| Crystal | Symmetry | Case | Theory | Remark | ΔE_sub [eV] |
|---|---|---|---|---|---|
| AlPdLu | P31m, no. 157 | Pd-site Ag (AgPd) (6-fold site), site fraction 1/9 | r2SCAN+rVV10 | - | 1.61 |
| zinc nitride (Zn3N2) | Ia-3, no. 206 | Zn-site Ga (GaZn), site fraction 1/24 | r2SCAN+D3(BJ) | doubtful | 0.26 |
| Sc4As3Te | Cmmm, no. 65 | Te-site I (ITe), site fraction 1/4 | DFT-r2SCAN | - | 0.92 |
| Zn3SSeTe | Pm, no. 6 | Te-site Sb (SbTe) (site 1 of 2), site fraction 1/4 | DFT-PBEsol | doubtful | 1.41 |
| Bi2Ge3O9 | P63/m, no. 176 | Ge-site C (CGe), site fraction 1/6 | DFT-HSE06 | - | 2.47 |
| US2O9 | P-1, no. 2 | O-site P (PO) (site 1 of 9), site fraction 1/18 | DFT-PBEsol | - | 5.12 |
| orthorhombic cadmium diphosphide | - | Cd-site W (WCd), site fraction 1/8 | DFT-PBEsol | - | 2.61 |
| monoclinic ZrO2 | P21/c | Au substituting for Zr, 1 in 8 | MACE-MPA-0+D3(BJ) (machine-learned potential) | - | 12.02 |
| Nb5Se4 | I4/m, no. 87 | Nb-site Pt (PtNb) (7-fold site), site fraction 1/15 | optB88-vdW | doubtful: it includes the strain energy of another functional's geometry | 1.23 |
| Zr3S3Se2Te | P3m1, no. 156 | Zr-site Sc (ScZr) (next to 6 S), site fraction 1/12 | rVV10 | - | -0.02 |
| ordered Mg0.25Cd0.5Hg0.25Te | Pm, no. 6 | Mg-site Cu (CuMg), site fraction 1/4 | DFT-HSE06 | doubtful | 2.50 |
| La4GeBiTe2 | P2/m, no. 10 | Bi-site In (InBi), site fraction 1/4 | r2SCAN+SOC | doubtful: it includes the strain energy of another functional's geometry | 1.81 |